First-principles data

When a (0001) film of Fe3Sn (about 8 Å thick, with Re for the outermost Sn) is calculated with r2SCAN (remark: doubtful), the net spin moment is 1.6 Bohr magnetons per atom.
When the (001) face of GaAl2 in Immm, No. 71 (13.0 Å thick film) is calculated with PBE, the surface energy γ is 0.9 J m-2.
When ordered Si0.875Ge0.125 in P-43m, No. 215 is calculated with HSE06, the computed band-gap energy is 1.0 eV.
When Al3Sb2P in I-4m2 is calculated with PBE, the volume per atom is 27 A^3/atom.
When neutral Ge on the Si site (site 4 of 5) in ordered Si0.5Ge0.5 in Cm, No. 8 (Ge-rich environment, 30 atoms per supercell) is calculated with r2SCAN (remark: doubtful: it includes the strain energy of another functional's geometry), the E_form is 0.0 eV.
When the (11-20) face of ordered In0.5Ga0.5Sb in P3m1, No. 156 (6.7 Å thick film) is calculated with PBEsol, the surface energy γ is 0.4 J m-2.
We ran PBEsol on a sheet of TaSeS (remark: doubtful: the cell and its end members may not have kept one structure) and found that its ΔE_mix vs. isostructural 2D TaS2 and 2D TaSe2 is -8.274 meV per atom.
We ran MS2 on AlGa3N4 in Pm-3m and found that its formation energy referenced to the Fm-3m phases of AlN and GaN is 28.99 meV per atom.